Computed values

MS1 run on Cr4AlN3 (P63/mmc) finished: density of states within about 0.4 eV of the Fermi energy = 0.350 states/eV per atom, spin polarisation near the Fermi level = -8.84 %, highest spin magnetic moment among all atomic sites = 2.709 μ_B
MS0 run on NbPt4Se8Te2 (P3m1) finished: density of states within about 0.4 eV of the Fermi energy = 0.293 states/eV per atom
PBEsol run on UOsGa5 (P4/mmm) finished: density of states within about 0.4 eV of the Fermi energy = 0.804 states/eV per atom, highest spin magnetic moment among all atomic sites = 1.574 μ_B
mBEEF run on Ti2TaNbCo4Al4 (Cm), +3% biaxial strain in the (001) plane, other dimensions held finished: density of states within about 0.4 eV of the Fermi energy = 0.731 states/eV per atom